We ran r2SCAN on the sodium silver bromide NaAg₄Br₅ (space group I4/mmm, No. 139) (keeping the NaAg₄Cl₅ lattice) and found that its lowest optical phonon at the zone centre (negative if imaginary) is 14.72 cm⁻¹, its mean electronic relative permittivity is 5.087, its long-wavelength refractive index (mean over directions) is 2.255 and its birefringence (extraordinary less ordinary index) is -0.035.

When the Mg-Zr-Ag compound MgZrAg (space group P6₃/mmc, No. 194) is calculated with HSE06, the lowest optical phonon at the zone centre (negative if imaginary) is 68.02 cm⁻¹.

When Si₂CGe (space group P4̄m2, No. 115) (-1.5% axial strain along [100] at fixed cross-section) is calculated with GFN1-xTB (tight binding), the lowest optical phonon at the zone centre (negative if imaginary) is 81.53 cm⁻¹.

We ran HSE06+D3 on Ca₂AsPS₆ (space group R3, No. 146) and found that its lowest optical phonon at the zone centre (negative if imaginary) is 37.10 cm⁻¹.